Simulation summary

clean Ag(111) surface after uptake of 10.4 N atoms/nm², reaction N(g) → N(surface), lateral cell area of 0.86 nm² | RPBE//r2SCAN+rVV10 (remark: r2SCAN+rVV10 missed its lab check; a rebuilt layer, which a real surface needn't reach) | cumulative average reaction energy up to this coverage, starting from zero -2.04 eV